| Compound | Symmetry | System | Theory | Remark | Result |
|---|---|---|---|---|---|
| alpha-quartz silicon(IV) oxide | P3<sub>2</sub>21, trigonal | pair made of a Sn-for-Si substitution and the F interstitial, lowest-energy configuration for each charge state | DFT (r2SCAN) | not checked against measurements | defect relaxation volume for q = 0 30.5 Å3 |
| an N vacancy with added 2 H near the interface of Si3N4 on the polar faces of GaN | - | 1.5 Å into the amorphous Si3N4 from interface 1, the Ga face, (0001), of GaN against Si3N4 | hybrid DFT (HSE06) | one site in one model; the passivant doesn't stay bonded at the defect; the defect moves or rebonds away from this site | net spin moment of the cell at charge +3 0.00 μ_B |
| reaction Al(N(CH3)2)Cl2* → AlCl2* + N(CH3)2* on Al/Cu-terminated θ-CuAl2(101) | - | - | harmonic transition-state theory on RPBE//rev-vdW-DF2 | - | log10 k<sub>f</sub>(200 °C) in s⁻¹ 7.7; log10 k<sub>f</sub>(300 °C) in s⁻¹ 8.7; log10 k<sub>f</sub>(400 °C) in s⁻¹ 9.4; log10 of the reverse reaction rate per site in s⁻¹ at unit coverages and 300 °C 11.2; log10 of the reactive sticking probability at 300 °C -1.3 |
| monoclinic gallium sesquioxide | - | pair made of a Li-for-Ga substitution and a Zr-for-Ga substitution, charge +1, spin 1, on the Ga site with 4 O at a mean 1.84 Å and the Ga site with 6 O at a mean 2.00 Å, about C1 symmetry, nucleus: O with 1 Li at 1.95 Å and 2 Ga at 2.01 to 2.02 Å, with the most spin | r2SCAN on HSE06 geometries | - | ¹⁷O nuclear quadrupole coupling e²Qq/h -13.4 MHz; ∫(ρ↑ − ρ↓) dV over the atom's Voronoi cell 0.857 electrons |
| initially bare α-Al2O3(1-102), after adsorbing 4.1 HBr per nm² | - | 1.22 nm² cell | r2SCAN+rVV10 | from a provisional projection | mean H-O ICOHP for added H bonded to 1 O -8.42 eV; avg. H-O bond order from ICOBI, added H on 1 O 0.68 |
| Si<sub>52</sub>N<sub>56</sub>H<sub>16</sub> model of Si-rich a-SiN:H with 13% hydrogen content | - | reaction Si-H + HCl → Si-Cl + H2 of one molecule with one Si-H bond, representative Si–H bond (1.48 Å) at an Si with 1 H, 2 N and 1 Si neighbours, the leaving H having 1 Si neighbours | r2SCAN on r2SCAN+rVV10 geometries | the same calculation in r2SCAN+rVV10 missed its lab check on reaction energies; the glass is a bond-switching model | reaction energy ΔE (from the isolated molecule and bare glass, byproduct released as gas, negative if favorable) -0.12 eV |
| zincite (zinc monoxide) | - | pair made of an Ag-for-Zn substitution and a Li-for-Zn substitution, lowest-energy configuration for each charge state | hybrid DFT (HSE06) | the pair may not be bound; not checked against measurements | change in defect formation energy at -1.5% volumetric strain under hydrostatic deformation, charge state -2, Fermi level at the VBM 50 meV; change in defect formation energy at +1.5% volumetric strain under hydrostatic deformation, charge state -2, Fermi level at the VBM -62 meV; ΔE<sub>form</sub> (-2% biaxial strain, (001) plane, q = -2, E<sub>F</sub> at VBM) 9 meV; ΔE<sub>form</sub> (+2% biaxial strain, (001) plane, q = -2, E<sub>F</sub> at VBM) -105 meV; strain-induced shift in formation energy for the lowest-energy defect orientation, uniaxial stress along [100], -1% strain, q = -2, E<sub>F</sub> = E<sub>VBM</sub> -31 meV; strain-induced shift in formation energy for the lowest-energy defect orientation, uniaxial stress along [100], +1% strain, q = -2, E<sub>F</sub> = E<sub>VBM</sub> -44 meV |
| reaction Co(iPr-dad)2* → Co(iPr-dad)* + iPr-dad* on Si-terminated CoSi2(111) precovered with 2.0 N(CH3)2 per nm² | - | 1.49 nm² cell, iPr-dad: 1,4-diisopropyl-1,4-diazabutadiene | optB88-vdW//rev-vdW-DF2 | the same calculation in rev-vdW-DF2 missed its lab check on clean surfaces' barriers; the barrier may be too high, as the path starts above the reactants' lowest state; DFT didn't follow the whole path; it binds differently on the clean surface | ΔΔE_TS (covered − clean, each vs. gas phase) 1.30 eV |
| Sb-doped Si<sub>3</sub>Ge (P-4m2, 0.521% of Si sites substituted, 1.9×10²⁰ cm⁻³) | - | ordered alloy, periodic neutral dopants, 2Si+2Ge neighbor site, undoped r2SCAN lattice parameters, site sym. mm2, w/o SOC | TASK on r2SCAN geometries | not checked against measurements; another form is close in energy, and other methods may prefer it; the sampled k-points may miss some valleys | penetration of the Fermi level into the conduction band 0.269 eV |
| wurtzite aluminium nitride | P6<sub>3</sub>mc, hexagonal | pair made of a Zn-for-Al substitution and the H interstitial, spin-polarized, total moment 1 μB at charge state +1 and 0 μB at charge state 0 | hybrid DFT (HSE06) | such values missed their lab check | accepting-mode phonon energy ħΩ for charge state +1, along the +1/0 configuration coordinate 38 meV; ΔE<sub>rel</sub> at q = 0, initial geometry q = +1 0.59 eV; Huang–Rhys factor for lattice relaxation after the charge-state change +1 → 0, evaluated in charge state 0 10; accepting-mode phonon energy ħΩ for charge state 0, along the +1/0 configuration coordinate 46 meV; full width at half maximum of the emission band at 0 K for electron capture at charge +1 0.49 eV |
| reaction Ru(EtCp)2* + O* → Ru(EtCp)* + cyclo[C(CH2CH3)CHCH(O)CHCH]* on Ru(10-11) | - | - | harmonic transition-state theory on optB88-vdW//rev-vdW-DF2 | the same calculation in rev-vdW-DF2 missed its lab check on barriers; only an estimate, as no saddle converged | log₁₀(k<sub>1</sub>/s⁻¹), forward step, per site with θ = 1 for each adsorbed reactant, T = 200 °C -3.3; log₁₀(k<sub>1</sub>/s⁻¹), forward step, per site with θ = 1 for each adsorbed reactant, T = 300 °C -0.3; log₁₀(k<sub>1</sub>/s⁻¹), forward step, per site with θ = 1 for each adsorbed reactant, T = 400 °C 1.8; log10 of the reverse reaction rate per site in s⁻¹ at unit coverages and 300 °C -15.7 |
| insertion reaction MoO<sub>2</sub>Cl<sub>2</sub> + GeH<sub>2</sub> → MoO<sub>2</sub>(GeH<sub>2</sub>Cl)Cl in the gas phase | - | - | CCSD(T)//ωB97X-D3(BJ) | the same calculation in ωB97M-V missed its lab check on activation energies; its basis overbinds saddles with such heavy atoms, so the barrier is probably too low | relative enthalpy ΔH of the singlet TS in step 2 of 2 at 298 K (separated reactants as zero) -132.7 kJ/mol |